Calculated properties

Zr₄AlAs [I4mm] by r²SCAN -> crystallographic density Dx 6.36 g/cm3, decomposition energy (negative if stable) 77 meV/atom, cohesive energy 5.54 eV atom⁻¹, N(EF) 0.54 per eV per atom
Na₄LiF₅ [R3̄m] by PBE -> crystallographic density Dx 2.67 g/cm3, decomposition energy (negative if stable) 27 meV/atom, cohesive energy 3.91 eV atom⁻¹
Hf4Nb2BeP [C2] by r²SCAN -> crystallographic density Dx 10.84 g/cm3, decomposition energy (negative if stable) 63 meV/atom, cohesive energy 6.10 eV atom⁻¹, N(EF) 0.74 per eV per atom
Ho3In2 [I4/mcm], no spin by r²SCAN -> crystallographic density Dx 8.63 g/cm3, N(EF) 0.566 per eV per atom
Zr₄VSb₃ [Cmcm] by PBE -> crystallographic density Dx 7.40 g/cm3, cohesive energy 5.27 eV atom⁻¹, N(EF) 0.81 per eV per atom
RbAgCl₂ [Pa3̄] by r²SCAN -> crystallographic density Dx 3.42 g/cm3, decomposition energy (negative if stable) 60 meV/atom, cohesive energy 2.94 eV atom⁻¹
RuAl₆ [Cmcm] by PBE -> crystallographic density Dx 3.93 g/cm3, decomposition energy (negative if stable) -1 meV/atom, cohesive energy 4.23 eV atom⁻¹, N(EF) 0.29 per eV per atom
MgCuGa [Imma] by r²SCAN -> crystallographic density Dx 5.68 g/cm3, cohesive energy 3.02 eV atom⁻¹, N(EF) 0.25 per eV per atom
Na₂InSb [Fm3̄m] by r²SCAN -> crystallographic density Dx 4.44 g/cm3, decomposition energy (negative if stable) 120 meV/atom, cohesive energy 2.12 eV atom⁻¹
RbIF₆ [P6₃mc] by PBE -> crystallographic density Dx 1.81 g/cm3, decomposition energy (negative if stable) -73 meV/atom, cohesive energy 3.06 eV atom⁻¹
tetragonal trinickel phosphide by PBE -> crystallographic density Dx 7.82 g/cm3, decomposition energy (negative if stable) -24 meV/atom, cohesive energy 4.89 eV atom⁻¹, N(EF) 0.58 per eV per atom [experimental value: density = 7.9 g/cm³ (pycnometry)]
CuBe₃S₄ [I4̄2m] by r2SCAN+rVV10 -> crystallographic density Dx 3.02 g/cm3, decomposition energy (negative if stable) 80 meV/atom, cohesive energy 4.43 eV atom⁻¹, N(EF) 0.37 per eV per atom
RbTiI3 [Pnma] by r2SCAN+rVV10 -> crystallographic density Dx 4.50 g/cm3, decomposition energy (negative if stable) -5 meV/atom, cohesive energy 3.26 eV atom⁻¹
Cs₂VAl₂As₄ [P4₂/mcm] by r2SCAN+rVV10 -> crystallographic density Dx 4.39 g/cm3, cohesive energy 3.57 eV atom⁻¹, N(EF) 0.125 per eV per atom
MgMnCl₄ [P2/c] by r2SCAN+U -> crystallographic density Dx 2.58 g/cm3, decomposition energy (negative if stable) 1 meV/atom
NaMnSi2O6 [C2/c] by r2SCAN+U+rVV10 -> crystallographic density Dx 3.63 g/cm3, decomposition energy (negative if stable) -35 meV/atom [experimental value: density = 3.51 g/cm³ (clinopyroxene)]
CsAuI₂Br [I4/mmm] by r2SCAN+rVV10 -> crystallographic density Dx 5.79 g/cm3, decomposition energy (negative if stable) -1 meV/atom, cohesive energy 2.69 eV atom⁻¹
(H₃O)KBeF₄ [P3] by r2SCAN+rVV10 -> crystallographic density Dx 2.15 g/cm3, decomposition energy (negative if stable) 37 meV/atom, cohesive energy 4.17 eV atom⁻¹
Rb2FeO4 [P-3m1] by r2SCAN+U -> crystallographic density Dx 3.61 g/cm3, decomposition energy (negative if stable) 47 meV/atom
Mn₂Zn₂N [P4/mmm] by r²SCAN -> crystallographic density Dx 6.54 g/cm3, cohesive energy 2.97 eV atom⁻¹, N(EF) 0.499 per eV per atom
silver fluoborate [I4₁/a] by PBE -> crystallographic density Dx 4.06 g/cm3, decomposition energy (negative if stable) 5 meV/atom, cohesive energy 4.52 eV atom⁻¹
cubic tripotassium bismuthide by r2SCAN+rVV10 -> crystallographic density Dx 3.49 g/cm3, decomposition energy (negative if stable) -111 meV/atom, cohesive energy 1.83 eV atom⁻¹ [experimental value: K3Bi (hexagonal, P63/mmc): density = 2.98 g/cm³ (calculated density)]
WMoNi2Ir2 [P21/m] by LDA -> crystallographic density Dx 16.67 g/cm3, N(EF) 0.89 per eV per atom
CsNaSe [P213] by PBE -> crystallographic density Dx 3.30 g/cm3, decomposition energy (negative if stable) 54 meV/atom, cohesive energy 2.53 eV atom⁻¹